Simulation summary

molecular N2 at an interstitial site in a-InGaZnO4 with a reduced density of 5.53 g/cm³, charge 0, as an N2 molecule, with N bonded to no metal, and N bonded to no metal; r2SCAN (remark: a learned potential made the glass); N–N bond length 1.093 Å; highest defect-mode frequency in the harmonic, fixed-host approximation 2416 1/cm; average Bader charge of those N atoms -0.01 e
vanadium in Im-3m, #229, (112) CTB, after sliding sideways from the ideal structure, under 3% compressive strain along the plane's normal, counting the work against that constant stress; RPBE on r2SCAN geometries (remark: not checked against measurements); planar fault energy 229 mJ/m²
cyclo[CCCH2CHCCCH2CH](ads) on Ir(111); rev-vdW-DF2; net Bader charge of the adsorbate -0.63 e; change in work function due to adsorption of one adsorbate per 1.03 nm² -1.15 eV; top harmonic vibrational frequency of the adsorbed species 2996 1/cm
(2×1)-reconstructed Si(100) surface with each dimer atom capped by one H, C atom (in C4H12NSi; bonded to 2 H, N and C; one of 2 alike) of the adsorbed product of the step Si-H* + SiH2(NEt2)2 → Si-SiH2(NEt2)* + HNEt2, coverage 0.85 per nm²; r2SCAN+rVV10 (remark: the product may have lower forms); C-H bond length (min) 1.09 Å; largest bond length d(C–H) 1.10 Å; C-N bond distance 1.46 Å; internuclear distance of the carbon-carbon bond 1.53 Å; height z (z = 0 at the top heavy atom of the adsorbate-free surface) 4.2 Å
gas-phase dissociative electron attachment e⁻ + Hf(NH2)(NMe2)3 → Hf(NH2)(NMe2)2⁻ + NMe2; r2SCAN-D4//ωB97X-D3(BJ) (remark: not checked against measurements); thermochemical threshold at 0 K 3.74 eV
otherwise H-passivated Si(110) surface, reaction Cl* + H* → HCl(g) (recombinative desorption) at two bonded surface atoms (Ge-Cl and Ge-H), 1.25 nm² cell; HSE06-D3(BJ)//r2SCAN+rVV10 with a ωB97M-V cluster correction (remark: not checked against measurements); ΔE to the non-interacting products (reaction energy) 2.26 eV; ΔE_r to the adsorbed product state, prior to desorption 1.93 eV; energy required to desorb the gaseous product 0.33 eV
the reaction MoO2(HCl)NCl* → MoO2NCl* + HCl* on Mo/N-terminated β-Mo2N(001); r2SCAN+rVV10//rev-vdW-DF2 (remark: the same calculation in rev-vdW-DF2 missed its lab check; only an estimate, as no saddle converged); E_a from the adsorbed reactant 0.19 eV
amorphous Al2O3 on amorphous InGaZnO4, O vacancy with added N (charge -1; 2.5 Å into the amorphous InGaZnO4 from the interface; nearest its centre are N at 0.0 Å, Ga at 1.9 Å and Zn at 1.9 Å) in a stack; PBEsol on HSE06 geometries (remark: atoms' shifts narrowly missed their lab check; one small model of the interface; includes a wider rearrangement of the stack); Ga 2p ΔBE due to the defect (initial state, single atom, r = 1.9 Å from the defect centre) -0.37 eV; Zn 2p ΔBE due to the defect (initial state, single atom, r = 1.9 Å from the defect centre) 0.17 eV; In 3d ΔBE due to the defect (initial state, single atom, r = 2.1 Å from the defect centre) -0.54 eV; In 3d ΔBE due to the defect (initial state, single atom, r = 2.2 Å from the defect centre) -0.79 eV; O 1s ΔBE due to the defect (initial state, single atom, r = 2.9 Å from the defect centre) -0.42 eV; O 1s ΔBE due to the defect (initial state, single atom, r = 3.0 Å from the defect centre) -0.71 eV
gas-phase reaction SnH2F2 → SnH2F + F; PBE0-D3(BJ); r(Sn-F), leaving ligand, reactant geometry 1.911 Å; total Wiberg-Mayer bond order to the leaving ligand 0.61; relaxed force constant of the bond that breaks 384 N/m; Bader charge of the leaving ligand in the reactant -0.73 e; electronic dissociation energy to frozen fragments 496 kJ/mol
peroxide defect formed by hole self-trapping (charge state +2) in amorphous In-Ga-Zn-O (In:Ga:Zn = 1:1:4), on atoms within a few Å of an O site at the top of the valence band, originally bonded to Zn at 1.93 Å, Zn at 1.98 Å, Zn at 2.00 Å, Zn at 2.04 Å; HSE06 (relaxed in HSE06) (remark: a learned potential made the glass; not checked against measurements, and a related check on crystals missed; one site in one model; a lower form of another sort isn't counted); effective U parameter (correlation energy) -0.66 eV
amorphous InGaO_x (In/Ga = 1/2), O atom (bonded to 2 In and 1 Ga; 3.52 Å from the defect) at interstitial H (charge -1; as a hydroxyl; nearest metals In at 2.4 Å, In at 2.7 Å, In at 2.7 Å, In at 2.8 Å and In at 3.0 Å); r2SCAN (remark: not checked against measurements; a learned potential made the glass; it may ionize in a larger cell; metals trap two of the electrons, and in HSE06 such forms are almost never as stable as charge +1; includes a lasting rearrangement of the glass; without the cell's charged background, about 0.2 eV higher per unit of positive charge; with the core hole its sign may differ); initial-state O 1s core-level shift (CLS) from the mean O binding energy in the defect-free film 0.04 eV; initial-state oxygen 1s core-electron binding energy minus that of the same atom without the defect 0.04 eV
gaseous GaMe(nBu), name: butyl(methyl)gallium; ωB97M-V without VV10//ωB97X-D3(BJ); molecular dipole moment 0.94 D
clean RuAl(110) surface, surface Ru atom (bonded to 6 Al and 4 Ru, and to Cl of the adsorbate; level with the adsorbate-free surface's top heavy atom; one of 2 alike) beside reacted ClF3 (split into Cl (on Al and Ru), F (on Al and Ru) and 2 × F (on Al)), coverage 1.00 per nm²; PBEsol ΔSCF on r2SCAN+rVV10 geometries (remark: its lab check passed, but had no case like this; its calibration, in a metal, may not carry over; other products may be lower); Ru 3d5/2 core-level binding energy (CLBE, Fermi-level reference, aligned to one measured peak) 278.57 eV
fluorosilicate glass (SiOF) with 7% F (modelled as Si36F8O68), reaction Si-F + H2 → Si-H + HF of one molecule with one Si-F bond, mean over 3 typical bonds; rev-vdW-DF2 on r2SCAN+rVV10 geometries (remark: the same calculation in r2SCAN+rVV10 missed its lab check on reaction energies; the glass is a bond-switching model); energy of reaction (referenced to the free gas and pristine glass, with the byproduct desorbed to the gas phase, negative when favorable) 1.32 eV
monoclinic HfO2(010) between TiN(001) electrodes with 7.5 more O per nm², N atom (bonded to 5 Ti at 2.08 to 2.13 Å; 2.4 Å into the electrode from the electrode's outer plane) in a stack; LAK ΔSCF on r2SCAN geometries (remark: atoms' shifts narrowly missed their lab check; one small model of the interface); N 1s core-electron binding energy (CEBE) from the Fermi level, with one-line calibration to experiment 396.51 eV; E_B(N 1s) − mean E_B(N 1s, electrode interior) -0.49 eV
AlF2I adsorbed on Al-terminated γ-TiAl(110); detailed balance with unit sticking on optB88-vdW//rev-vdW-DF2 (remark: the same calculation in rev-vdW-DF2 missed its lab check on binding energies); log10 of the rate constant for desorption in s⁻¹ at 200 °C -6.3; log10 of the rate constant for desorption in s⁻¹ at 300 °C -2.2; log10 of the rate constant for desorption in s⁻¹ at 400 °C 0.7